GeSi7C2 (space group R3m), at 4 GPa
functional: r²SCAN
remark: without LO-TO splitting
top optical phonon: 775 cm-1

KLaS₂ (space group #166), under uniaxial strain of +1.5% in the [11̄00] direction
functional: PBEsol+D3
remark: without LO-TO splitting
top optical phonon: 240 cm-1

Sb₂O₅ (space group #15)
functional: MACE-MPA-0 (machine-learned potential)
remark: without LO-TO splitting
top optical phonon: 819 cm-1

Be₂Al₂Si₂P₅N (space group #1), under uniaxial strain of -3.6% in the [100] direction
functional: GGA-PBEsol
remark: without LO-TO splitting
top optical phonon: 701 cm-1

rock-salt SnTe, under uniaxial strain of -2.25% in the [001] direction
functional: GGA-PBEsol
remark: without LO-TO splitting
top optical phonon: 58 cm-1
experiment: unstrained SnTe (rock salt, Fm-3m): zone-centre TO phonon = 25.8 cm⁻¹ (4 K)

AlTaO4 (space group Cmmm)
functional: GGA-PBEsol
remark: without LO-TO splitting
top optical phonon: 841 cm-1

CsRbK₂Br₄ (space group #10), fixed CsRbK₂Cl₄ cell
functional: HSE
remark: without LO-TO splitting
top optical phonon: 152 cm-1

CsCl-type TiAl
functional: EAM (force field)
remark: without LO-TO splitting
top optical phonon: 245 cm-1

CsRbOsO₂F₄ (space group #8)
functional: r²SCAN
remark: without LO-TO splitting
top optical phonon: 951 cm-1

Nb4W (space group I4/m), +1.5% biaxial strain in the (001) plane
functional: MACE-MPA-0 (machine-learned potential)
remark: without LO-TO splitting
top optical phonon: 217 cm-1

LaYSc2Au4Al4 (space group C2/m), on the lattice of LaYSc2Au4Ga4
functional: GGA-PBEsol
remark: without LO-TO splitting
top optical phonon: 343 cm-1

HfVSi₂O₇ (space group #5), pressure: 1.5 GPa
functional: r²SCAN
remark: without LO-TO splitting
top optical phonon: 1200 cm-1